DFT results

monoclinic GeNbO$_{4}$ in Cc, no. 9 was studied in PET-MAD, harmonic, on a structure that the potential relaxed and DFT didn't, where its MLIP-predicted lowest ω$_{opt}$(Γ) (< 0 if imaginary) equals 76 cm-1, its highest Γ-point phonon frequency without LO-TO splitting (machine-learning potential) equals 888 cm-1, its MLIP-predicted frequency of the softest cell-doubling mode (negative for an unstable mode) equals 41 cm-1, its imaginary soft-mode frequency from an ML potential (most negative value, 0 if none) equals 0 cm-1, its MLIP maximum phonon frequency equals 923 cm-1 and its average phonon frequency from a machine-learning interatomic potential equals 367 cm-1.
Within r2SCAN, AgInS2 in R3m is found to have a formation energy from the elements of -0.5 eV/atom.
Within r2SCAN+DMFT at 600 K, cubic vanadium diselenide in Pa$\bar{3}$, no. 205 (double counting: following, bands: r2scan, kelvin: 600) is found to have a spectral weight on magnetic ions normalised to the total at the poorer edge of the DMFT energy gap, assigned 0 if there is no gap or a broad band sets it of 38 %.
Within r2SCAN+U, monoclinic CoZrRuO$_{6}$ in P2$_{1}$, no. 4 is found to have a computed E$_{gap}$ of 0.4 eV.
Within r2SCAN, Y2ZnGeO6 in P21/c is found to have a theoretical density of 6.17 g/cc, an E$_{hull}$ (compound itself excluded from the hull) of 22 meV per atom and a cohesive energy of the solid of 5.91 eV/atom.
Within r2SCAN, TiPtCu2 in Pmn21 is found to have an atomic volume of 13 Å³ per atom.
CdMnGeO4 in Pnma was studied in r2SCAN+U+rVV10, where its atomic volume equals 12 Å³ per atom.
orthorhombic LaCr$_{3}$Sn in Pmma, no. 51 was studied in r2SCAN, where its formation energy from the elements equals -0.3 eV/atom.
SrTe in Cmcm was studied in r2SCAN+rVV10, where its formation energy from the elements equals -1.9 eV/atom.
Within r2SCAN+U, triclinic Fe$_{11}$O$_{12}$ in P$\bar{1}$, no. 2 is found to have an atomic volume of 10 Å³ per atom.
Within HSE06, Al(SCN)3 in P-31m is found to have a computed E$_{gap}$ of 2.0 eV.
Within r2SCAN, hexagonal BaWF$_{8}$ in P$\bar{6}$2m, no. 189 is found to have a theoretical density of 5.00 g/cc, an E$_{hull}$ (compound itself excluded from the hull) of 198 meV per atom, a cohesive energy of the solid of 4.78 eV/atom and a Fermi-level density of states of 0.53 per eV per atom.
orthorhombic magnesium phosphate in Cmce, no. 64 was studied in r2SCAN, where its theoretical density equals 3.41 g/cc and its cohesive energy of the solid equals 5.46 eV/atom. As measured, Mg3(PO4)2 (monoclinic, P21/c) has a density of 2.74 g/cm³.
orthorhombic AuPO$_{3}$ in Pnna, no. 52 was studied in r2SCAN, where its atomic volume equals 19 Å³ per atom.
Within r2SCAN, tetragonal CaAu$_{3}$BiF$_{2}$ in P4/nmm, no. 129 is found to have a computed E$_{gap}$ of 0.0 eV.
tetragonal Mo$_{4}$CrFe$_{3}$Pt$_{8}$ in P4/mmm, no. 123 was studied in r2SCAN, where its atomic volume equals 15 Å³ per atom.
Within r2SCAN, monoclinic Ca$_{2}$La$_{3}$Ge$_{5}$ in P2$_{1}$/c, no. 14 is found to have a magnetization M of 0.0 Bohr magnetons per atom.
orthorhombic Ta$_{2}$MoS$_{8}$ in Pban, no. 50 was studied in rev-vdW-DF2, where its magnetization M equals 0.0 Bohr magnetons per atom.
Within r2SCAN, BaFeSn in Pmma (remark: the magnetic order is undecided) is found to have a magnetization M of 0.9 Bohr magnetons per atom.
monazite-type calcium selenate in P2$_{1}$/c, no. 14 was studied in r2SCAN, where its bulk modulus B equals 70 GPa.
tetragonal Cs$_{2}$TlCoICl$_{5}$ in I4/mmm, no. 139 was studied in r2SCAN+rVV10, where its atomic volume equals 31 Å³ per atom.
BaV4Sb12 in Im-3 (j: 0.45, double counting: fixed, kelvin: 600) was studied in PBEsol+DMFT at 600 K with J = 0.45 eV and a fixed double counting, paramagnetic, where its E$_{g}$ (DMFT, paramagnetic) equals 0.0 eV, its largest persistent on-site moment along one axis in the paramagnetic DMFT solution equals 1.80 μB and its maximum DMFT instantaneous local moment √⟨m_z²⟩ equals 2.44 μB.
Within r2SCAN, orthorhombic AcCoNi$_{4}$ in Cmmm, no. 65 is found to have a theoretical density of 9.70 g/cc, a cohesive energy of the solid of 4.57 eV/atom and a Fermi-level density of states of 0.767 per eV per atom.
WFe3C in P4/mmm was studied in r2SCAN, where its theoretical density equals 10.48 g/cc, its E$_{hull}$ (compound itself excluded from the hull) equals 177 meV per atom, its cohesive energy of the solid equals 5.81 eV/atom and its Fermi-level density of states equals 0.31 per eV per atom.